Computed values

Al(hfac)Cl2 adsorbed on Al/Cu-terminated η2-CuAl(001) (axes b < c < a), hfac: hexafluoroacetylacetonate
functional: rev-vdW-DF2
d_min(Al–Cu), adsorbate Al to surface Cu: 2.69 angstrom
minimum Al-Al bond length between adsorbate and surface: 2.80 angstrom
d_min(Cl–Al), adsorbate Cl to surface Al: 2.25 angstrom
d_min(O–Al), adsorbate O to surface Al: 1.84 angstrom
d_min(C–Al), adsorbate C to surface Al: 2.18 angstrom
longest Al–Cl bond in the adsorbed species: 2.56 angstrom

AlH2* on Al/Cu-terminated θ-CuAl2(101)
functional: rev-vdW-DF2
d_min(Al–Cu), adsorbate Al to surface Cu: 2.38 angstrom
minimum Al-Al bond length between adsorbate and surface: 2.79 angstrom
d_min(H–Al), adsorbate H to surface Al: 1.79 angstrom
longest Al–H bond in the adsorbed species: 1.71 angstrom